DFT results

Rh2ZnTe (space group Fm-3m), (210) surface | r2SCAN+rVV10 | surface energy 0.69 J/m²